Computed values

formula, symmetry, case, theory, remark, result
InTe, Fm-3m, "Ge substituting for In, 1 in 16", r2SCAN, -, substitutional energy 0.86 eV
ScCoZn, P31m, -, HSE06, -, average DOS within approximately ±0.4 eV of the Fermi level 0.549 states/eV per atom
Ba8Au2P2TeSeS2, Pm, -, PBEsol, -, "energy of mixing ΔE_mix (reference states: Ba4AuPSeS and Ba4AuPTeS, both in space group Pm) -9.655 meV per atom"
Ba2CaWO6, Fm-3m, "(110) facet, 11.8 Å thin film", HSE06, -, ⟨d_NN⟩ 2.112 Å; geometric slab thickness excluding atomic radii 11.22 Å; minimum distance between any two atoms 1.792 Å
K3VO8, I-42m, "Ta substituting for V, 1 in 4", HSE06, -, theoretical electronic gap between occupied and empty levels 3.097 eV
Mn, Cmcm, "neutral hydrogen at an interstitial site (H_{i}), 24-atom cell, chemical potentials of the pure elements", SevenNet-0 (machine-learned potential), -, energy of formation 0.01 eV
CoPt2Cu4, Immm, "(100) facet, 5.3 Å thin film", WC, -, magnetization M 0.31 μB/atom
In5GaP4As2, P-4m2, "neutral vacant arsenic site (Va_{As}), 24-atom cell, chemical potentials of the pure elements", r2SCAN+SOC, doubtful: it includes the strain energy of another functional's geometry, energy of formation 2.59 eV
PdNiSn4, P4/mmm, -, MACE-MPA-0 (machine-learned potential), -, isotropic shear modulus μ (Hill approximation) 21.45 GPa; aggregate Young's modulus Y (VRH) 58.82 GPa; c11 102.7 GPa; c12 74.84 GPa; c13 51.04 GPa; c33 126.7 GPa
Pb2CdI6, P-31m, "ultrathin sheet, 1L", LDA, -, theoretical E_g (direct) 2.612 eV
MgLa2Al, Fm-3m, "(110) facet, 5.4 Å thin film", PBEsol, -, average DOS within approximately ±0.2 eV of the Fermi level 1.475 states/eV per atom
YWN3, Ama2, "(010) facet, 14.5 Å thin film", HSE06, -, electron affinity (EA) 2.80 eV
Sc2ZrCoCu2Al3, Amm2, "(010) facet, 17.0 Å thin film", LDA, doubtful: it includes the strain energy of another functional's geometry, surface energy σ 1.72 J m-2
Ta6Co7, R-3m, "substitutional nickel impurity at the cobalt site (Ni_{Co}) (6-fold site), sublattice concentration 1/28", r2SCAN+rVV10, -, substitutional energy -0.26 eV
In5AlAs3Sb3, Amm2, -, SevenNet-l3i5 (machine-learned potential), -, frequency of the lowest Γ-point optical mode (negative values denote imaginary frequencies) 12.38 1/cm
Y2Mo2Ge2C, -, "(100) film, about 9 Å thick (on the ordered crystal's own axes)", r2SCAN, -, average DOS within approximately ±0.2 eV of the Fermi level 0.495 states/eV per atom
Ba6Au3Cu9ZnAs11, C222, -, HSE06, -, average DOS within approximately ±0.4 eV of the Fermi level 0.277 states/eV per atom
HfPt9Zn2, P4/mmm, "neutral hafnium-on-zinc antisite defect (Hf_{Zn}), 24-atom cell, chemical potentials of the pure elements", HSE06, doubtful: it includes the strain energy of another functional's geometry, energy of formation -3.37 eV
LuMnRuSi2, I-4m2, -, PBEsol, -, aggregate shear-wave velocity V_S 3.080 km/s; Debye temperature derived from elastic moduli 411.2 K
In2GaTe2Se, Imm2, "(100) surface, 4.2 Å film", HSE06, doubtful: it includes the strain energy of another functional's geometry, surface energy σ 0.24 J m-2
LaPt2B2C, I4/mmm, "substitutional phosphorus impurity at the carbon site (P_{C}), sublattice concentration 1/5", PBEsol, -, substitutional energy 0.66 eV
TiMo, Pmmn, "neutral titanium-on-molybdenum antisite defect (Ti_{Mo}) (8-fold site), 32-atom supercell", mBEEF, -, average DOS within approximately ±0.4 eV of the Fermi level 1.026 states/eV per atom
Ta2CN, Cmc2_1, "(110) facet, 12.4 Å thin film", HSE03, -, theoretical VBM–CBM gap 0.00 eV
Ca2ZnGa4Al3, P-4m2, "substitutional silver impurity at the zinc site (Ag_{Zn}), sublattice concentration 1/4", HSE06, -, average DOS within approximately ±0.4 eV of the Fermi level 0.185 states/eV per atom